crystal	method	remark	result
Fddd TiSi2(010)/R-3 ZnSnF6(01-12) interface	r²SCAN+rVV10	this method failed a lab check: work of separation	work of separation 1.11 J/m²
P6_3/mcm Ti5Si3(10-10)/Pbcn MgNb2O6(110) interface	r²SCAN+rVV10	this method failed a lab check: work of separation	work of separation 3.33 J/m²
Pm-3m LaAlO3(110)/F-43m HfPdSn(110) interface, coincidence cell 2	r²SCAN+rVV10	-	work of separation 2.04 J/m²; shortest distance across 1.99 Å; interface dipole -1.50 eV
Fm-3m Cu(100)/Fm-3m LiF(100) interface	r²SCAN+rVV10	this method failed a lab check: work of separation	work of separation 0.383 J/m²
I4/mcm FeSn2(110)/Pm-3m Fe4N(111) interface	r²SCAN+rVV10	-	work of separation 2.74 J/m²; shortest distance across 2.55 Å; contact potential -0.356 eV
Fm-3m K2Pt(111)/P6_3/mmc Al5C3N(0001) interface	r²SCAN+rVV10	-	work of separation 0.397 J/m²; shortest distance across 2.57 Å; interface dipole -1.56 eV
Pnma SrCaGe(001) on P42/mnm SnO2(100)	r²SCAN+rVV10	-	work of separation 2.43 J/m²; shortest distance across 1.99 Å; interface dipole -3.28 eV
Cmcm La3TaO7(110)/R-3m KLuS2(0001) interface	r²SCAN+rVV10	-	work of separation 1.82 J/m²; shortest distance across 2.49 Å; interface dipole 2.62 eV